According to r²SCAN, metacinnabar (mercury sulfide) has a B_0 of 58 GPa. As measured, HgS (cinnabar, P3121) has a bulk modulus of 19.4 GPa (diamond-anvil powder XRD).

At the rev-vdW-DF2 level, a sheet of SiH (P-3m1) (1 layer) shows a calculated direct band gap of 2.397 eV.

At the PBE level, a neutral Si vacancy (next to 3 Co and 6 Ti) in TiCoSi (P31m) (27-atom cell, from the pure elements) shows a defect formation enthalpy ΔH_f of 3.34 eV.

At the PBE level, Co3Au (Pm-3m) shows an average volume per atom of 12.7 A^3/atom.

According to SevenNet-0 (machine-learned potential), In substituting for Al (InAl) (next to 7 Al and 7 Co) in Co-Al compound Co₇Al₉ (Pm3̄m, cubic) (1 in 18) has an energy of substitution of 1.50 eV.

At the rev-vdW-DF2 level, a (001) slab of titanium monoboride (TiB) (Pnma, orthorhombic) (9.0 Å film) (remark: doubtful: it includes the strain energy of another functional's geometry) shows a γ_surf of 3.43 J/m^2.

At the PBEsol level, a (001) slab of sodium sulfide (Na₂S) (Pnma, orthorhombic) (16.6 Å film) shows a conduction band minimum below the vacuum level of 2.04 eV.

According to PBEsol, K substituting for Ba (KBa) in Ba₂H₃NO₆ (P6̄2m, hexagonal) (1 in 4) has a total spin moment per cell of 0.999 μ_B and a maximum local spin moment of 0.124 μ_B.

At the HSE06 level, a (100)-oriented slab of ordered Hf₀.₅Ti₀.₅Si (about 7 Å thick (on the ordered crystal's own axes), with Nb for the outermost Ti) shows a calculated bandgap of 0.00 eV.

According to PBEsol, the (010) surface of TiPdSi2 (P21/m) (3.5 Å film) has an average nearest-neighbor distance ⟨d_NN⟩ of 2.452 Å, a film thickness t from the outermost nuclear positions of 2.174 Å and a smallest interatomic separation of 2.314 Å.

At the PBE level, a (100) slab of TaWGe₂Si₂ (C2/m, monoclinic) (16.4 Å film) shows an average nearest-neighbor distance ⟨d_NN⟩ of 2.654 Å, a film thickness t from the outermost nuclear positions of 15.11 Å and a smallest interatomic separation of 2.547 Å.

According to PBE, a two-dimensional (2D) nanosheet of ordered Mg₀.₂₅Cd₀.₇₅I₂ has an average nearest-neighbor distance ⟨d_NN⟩ of 2.991 Å, a thickness excluding van der Waals radii of 3.448 Å, an a of 8.605 Å, an average distance from Cd to its 6 nearest neighbors of 3.032 Å and an average distance from Mg to its 6 nearest neighbors of 2.968 Å.

At the PBE level, a neutral Si interstitial in Si (P-3m1) (36-atom cell) (remark: doubtful) shows a total spin moment per cell of 0.126 μ_B and a maximum local spin moment of 0.011 μ_B.

According to optB88-vdW, Hf₆ZrTiN₈ (hafnium zirconium titanium nitride) (Cm, monoclinic) has a density of states within about 0.4 eV of the Fermi energy of 0.280 states/eV per atom.

According to rVV10, a neutral Ta-site vacancy (VTa) (next to 3 S and 3 Se) in Ta₂Mo₂SSe₇ (P3m1, trigonal) (36-atom cell) has a density of states within about 0.4 eV of the Fermi energy of 0.285 states/eV per atom.

At the MACE-MPA-0 (machine-learned potential) level, a (111) slab of diamond-cubic germanium (Fd3̄m, cubic) (9.9 Å film, hydrogen-capped) shows a surface formation energy with respect to the bulk and H₂ molecules of 0.290 J/m^2.